Calculated properties

r²SCAN on HSE06 geometries gives substitutional Au adjacent to interstitial F in Si (charge -1, spin 1/2, about Cs symmetry, nucleus: Si with 4 Si at 2.34 to 2.37 Å, 5.93 Å from the atom with the most spin, mean of 2 alike) (remark: sensitive to the k-mesh) a net spin on the atom (in its Voronoi cell) of 0.031 electrons.